First-principles data

crystal & space group & theory & remark & result \\
\hline
Hg₂Ni₂SF₆ & Fd3̄m & r2SCAN+U & - & bulk/shear modulus ratio 3.54; longitudinal sound velocity v_L 4.48 km s⁻¹; v_t 2.03 km s⁻¹; v_m 2.29 km s⁻¹; Debye characteristic temperature 283 K; minimum lattice thermal conductivity 0.82 W/mK \\
CaAl₂Ge₂O₈ & P3̄ & r2SCAN & - & hole effective mass in the ab plane 7.4 m_e \\
Pb4GaSb3O13 & R3m & r2SCAN & - & Ga 4p PDOS per atom integrated over occupied states 0.8; Ga 4p-band center vs. VBM (occupied states) -3.83 eV; Sb 5s PDOS per atom integrated over occupied states 0.7; Sb 5s-band center vs. VBM (occupied states) -8.51 eV; Sb 5p PDOS per atom integrated over occupied states 1.1; Sb 5p-band center vs. VBM (occupied states) -5.10 eV \\
Mg₅FeRh₆ & Immm & r2SCAN & - & average net Bader charge per Mg atom 1.59 e; average net Bader charge per Fe atom 0.64 e; average net Bader charge per Rh atom -1.43 e \\
RhCu₈ & I4/mmm & r2SCAN & - & modulus of rigidity 55.5 GPa; elastic modulus 151 GPa; transverse contraction ratio 0.36; volumetric mass density 9.60 g cm⁻³; bulk modulus (K) 175 GPa; universal anisotropy 2.0 \\
Ti₂MnIr & P4/mmm & r2SCAN & - & ε″ (interband, 0.5 eV) 47; ε″ (interband, 0.75 eV) 29; ε″ (interband, 1 eV) 26; ε″ (interband, 1.25 eV) 27; ε″ (interband, 1.5 eV) 33; ε″ (interband, 2 eV) 35 \\
Zr6MnAu2 & P-62m & r2SCAN & - & colour parameter L* 77; color coordinate a* 4; CIELAB b* -1; chroma C* 4 \\
UNiGa5 & P4/mmm & r2SCAN & - & average net Bader charge per U atom 1.19 e; average net Bader charge per Ni atom -0.57 e; average net Bader charge per Ga atom -0.12 e \\
BaV₁₃O₁₈ & P1 & r2SCAN+U shifted to the HSE06 gap & - & index of refraction at 589 nm along a principal axis tilted 10° from b 2.74; n(589 nm) at 52° from the a axis 2.25; RI at 589 nm (37° from the c axis) 2.84 \\
MnCuZn₂ & Fm3̄m & r2SCAN & metallic, and in good metals electrons carry most of the heat & bulk/shear modulus ratio 3.05; longitudinal sound velocity v_L 4.58 km s⁻¹; v_t 2.19 km s⁻¹; v_m 2.46 km s⁻¹; Debye characteristic temperature 309 K; minimum lattice thermal conductivity 0.89 W/mK \\
Eu(H₂SO₄)₂(HSO₄)₂ & P1̄ & r2SCAN+rVV10 shifted to the HSE06 gap & - & RI at 589 nm (53° from the c axis) 1.52; index of refraction at 589 nm along a principal axis tilted 22° from b 1.56; RI at 589 nm (39° from the c axis) 1.57 \\
SrMg₃Si₃ & Cmcm & r2SCAN & - & 44 component of the elastic stiffness tensor in Voigt notation 51.9 GPa; 55 component of the elastic stiffness tensor in Voigt notation 41.0 GPa; 66 component of the elastic stiffness tensor in Voigt notation 48.5 GPa \\
C₁₀H₈Br₂Cl₂CuN₂ & P2₁/c & r2SCAN+rVV10 & - & N 2p PDOS per atom integrated over occupied states 3.6; N 2p-band center vs. VBM (occupied states) -5.87 eV; H 1s PDOS per atom integrated over occupied states 0.7; H 1s-band center vs. VBM (occupied states) -6.56 eV; Cu 3d PDOS per atom integrated over occupied states 9.3; Cu 3d-band center vs. VBM (occupied states) -2.46 eV \\
YbRhF₆ & Fm3̄m & r2SCAN shifted to the HSE06 gap & - & absorption threshold for vertical transitions at α = 10 μm⁻¹ 4.01 eV; optical absorption coefficient for vertical transitions at a wavelength of 589 nm 0.00 per μm; ideal PCE at 0.5 μm absorber thickness (direct transitions only) 0.0 % \\
CaIr₆Ge₃Si & P6̄m2 & r2SCAN & - & λ at the reflectance dip 430 nm; dip reflectivity R_dip 43 % \\
Cu₂Au₃ & C2/m & r2SCAN & - & principal EFG component V_zz at the Cu site 0.72 ×10²¹ V/m²; η_Q(Cu) 0.45; magnitude of e²qQ/h at the Cu site 3.83 MHz; max. NQR freq. (Cu) 1.98 MHz \\